Calculated properties

With DFT-HSE06, we obtain for substitutional Ti on the Cd site in zinc blende CdS a dNN(Ti–S) at q = +2 of 2.28 Å, an off-center displacement of Ti (charge state +2) of 0.03 Å, a dNN(Ti–S) at q = +1 of 2.40 Å, an off-center displacement of Ti (charge state +1) of 0.04 Å, a dNN(Ti–S) at q = 0 of 2.49 Å and an off-center displacement of Ti (charge state 0) of 0.03 Å.
Calculations on P at the symmetric Σ5 (210)[001] tilt GB in Mo (bcc) (substituted for Mo, areal solute concentration 1.13 atoms/nm²) with r2SCAN + Landauer transport (remark: this method missed its lab check on pure metals' clean boundaries; may not be converged) yield an impurity-induced excess boundary resistance (resistance × area) of 0.010 fΩ m², an area-specific resistance of 0.956 fΩ m², a mean electron reflectance of 53.7 % and an area-normalised Landauer conductance, G/A of 0.5613 ×10¹⁵ S/m².
Calculations on the reaction O-H* + MoO2Cl2 → O-MoO2Cl* + HCl at a full inhibitor layer of butyl(dimethylamino)dimethylsilane (bound by SiMe2(nBu)(NMe2) + H* → SiC6H15* + C2H7N; 2.1 per nm²), less one molecule per cell, on non-crystalline SiO2 with 4.1 surface OH groups per square nanometer (1.45 nm² surface unit cell) with HSE06-D3(BJ)//r2SCAN+rVV10 (remark: not checked against measurements; one patch of a glass that a learned potential made; the slab has a lower form) yield a transition-state energy relative to the separated reactants of 0.01 eV, a ΔE‡ (from the adsorbed state) of 0.80 eV, a reaction energy before product desorption, relative to the separated reactants of -0.55 eV and an E(separated products) − E(separated reactants) of -0.15 eV.
With harmonic transition-state theory on rev-vdW-DF2, we obtain for detachment of C2H4 from surface-bound Ru(C2H4), with both C2H4 and Ru staying adsorbed, on Ru(10-11) (remark: this method missed its lab check on barriers; DFT didn't follow the whole path) a lg(k_fwd/s⁻¹) at 200 °C of 8.7, a lg(k_fwd/s⁻¹) at 300 °C of 9.3, a lg(k_fwd/s⁻¹) at 400 °C of 9.7 and a base-10 logarithm of the per-site reverse rate constant in s⁻¹ at 300 °C and unit coverages of 8.7.
With rev-vdW-DF2//r2SCAN+rVV10, we obtain for the etch step *WOF + *F → WOF2(g) (the W is an adatom, and takes F from the terrace) on F-covered W(110) (8.0 F atoms per nm² on the terrace) (surface unit cell of 1.13 nm²) (remark: not checked against measurements; a higher saddle may lie on the way; other bonds change too; the product is barely a minimum; the saddle may be that of another motion) an Ea,rev (from the adsorbed products) of 0.00 eV.
With r2SCAN with semicore states, we obtain for an O atom (bonded to 1 In, 1 Ga and 1 Zn at 1.87 to 2.10 Å) in a-InGaZnO (In:Ga:Zn = 2:1:1) (sample 2, generated by quenching, no defect introduced) (remark: such values missed their lab check; a learned potential made the glass) a ¹⁷O NMR quadrupolar coupling parameter C_Q of 4.67 MHz.
Calculations on the Σ3 (11 11 -1)/(115)[1-10] asymmetric tilt grain boundary in fcc Cu with RPBE (remark: not checked against measurements; may depend on the cell's size) yield a work of separation of the interface of 2.32 J/m².
With transition-state theory on optB88-vdW//r2SCAN+rVV10, we obtain for tricarbonyl(cycloheptatriene)molybdenum adsorbed on a full inhibitor layer of butanethiol (bound by BuSH → C4H9S* + ½ H2; 5.6 per nm²) on pristine TiN(100) (1.78 nm² surface unit cell) (remark: not checked against measurements; its electronic state is in doubt; the reference layer relaxed to a lower form; with estimated vibrations) a log10 k_des (k_des in s⁻¹) for desorption of the intact molecule at 150 °C of 12.2.
With HSE06-D3//r2SCAN+rVV10, we obtain for O3 adsorbed on bare α-Al2O3(0001) (coverage 0.73 per nm², intact) an E_ads (negative for stable adsorption) of -0.69 eV.
Calculations on the Rh(211) surface reaction cyclo[C(CCO)CCHCHCH](ad) → cyclo[C(C)CCHCHCH](ad) + CO(ad) with rev-vdW-DF2 (remark: this method missed its lab check) yield an activation energy from the adsorbed reactant of 0.37 eV.
Calculations on the vapor-phase elimination of atomic F from CF4 to give CF3 with B2GP-PLYP-D3(BJ)//ωB97X-D3(BJ) (remark: not checked against measurements) yield a bond strength (BDE, 0 K) of 5.43 eV.
With transition-state theory on ωB97M(2)//PBE0-D3(BJ), we obtain for the gas-phase reaction Ge(dmamp)2 + H2O → Ge(OH)(dmamp) + Hdmamp (dmamp: 1-dimethylamino-2-methyl-2-propoxo) (remark: not checked against measurements; the barrier from the reactants' complex may be much higher) a decadic logarithm of the rate per molecule (s⁻¹) at T = 200 °C with 100 Pa of the co-reactant of -5.3, a decadic logarithm of the rate per molecule (s⁻¹) at T = 300 °C with 100 Pa of the co-reactant of -4.1 and a decadic logarithm of the rate per molecule (s⁻¹) at T = 400 °C with 100 Pa of the co-reactant of -3.2.